Computed values

Compound  Symmetry  System  Functional  Remark  Result
BeSiN2  Pna21  -  HSE06  -  total (electronic + ionic) dielectric constant 8.2
AlB2-type MgB2  P6/mmm  (10-12) surface  r²SCAN  -  surface energy γ 2.09 J/m²
Cd2Zn3O5(150) surface  Pna2_1  -  r²SCAN  -  surface energy γ 1.01 J/m²
CoCuAl2  Cmme  -  r²SCAN  -  net magnetic moment μ 0.00 μ_B/atom
Ni6Cu3GaSi2  P-3m1  -  r²SCAN  -  K0 203 GPa
NiHf3S6  P31m  -  r²SCAN  -  K0 64 GPa
Zr5InB8Sb  P3m1  -  r2SCAN+rVV10  -  calculated energy band gap 0.00 eV
Ca7Sc2O10  C2/m  -  r²SCAN  -  calculated energy band gap 4.30 eV
Ca16Si3Sb2Te7  P1  -  r²SCAN  -  ρ_calc 3.74 g/cm³; energy relative to competing phases 51 meV atom⁻¹; E_coh 3.76 eV/atom
Ra2N  P6_3mc  -  r2SCAN+rVV10  -  formation enthalpy -0.43 eV/atom
Hg4Zr11N10  P-3m1  -  GGA-PBEsol  -  formation enthalpy -1.58 eV/atom
Ag2CdSnTe3S  Cm  (001) surface  r2SCAN+rVV10  may be polar  surface energy γ 0.73 J/m²
Mg8HfSi7F48  R-3  -  r²SCAN  -  average volume per atom 11.6 A^3/atom
Y4In2Se7(001) surface  P2_1/m  -  r²SCAN  -  valence band maximum below the vacuum level 5.71 eV
Pb2PoO6  P-31m  -  the study of doping limits (r2SCAN, against HSE06's band edges)  -  n-type doping limit (E_CBM − EF) 0.48 eV
YCu3Ti4O12  Im-3  -  r2SCAN+U  the magnetic order is undecided  largest site-resolved magnetic moment 0.50 μB; μ0M 0.11 T; absolute value of the spin polarization at EF 100 %; ferromagnetic stabilization energy relative to the lowest competing magnetic order 2 meV per magnetic atom